{"formula": "monoclinic La2IrAgZn", "sg": "P21/m", "xc": "r2SCAN", "average volume per atom [A^3/atom]": 24.8}